Simulation summary

4H-SiC, P–vacancy defect pair (P(Si)–V(Si)), 4H polytype, charge -1, spin 1, on the hexagonal site of Si and the quasi-cubic site of Si, about Cs symmetry, nucleus: C with 4 Si at 1.88 to 1.91 Å, 2.95 Å from the atom with the most spin, mean of 2 alike | DD-PBE0 on HSE06 geometries | A_iso(¹³C) 6.19 MHz | dipolar part of the ¹³C hyperfine interaction, (A∥ − A_iso)/2 2.74 MHz | local spin population from Voronoi analysis 0.046 electrons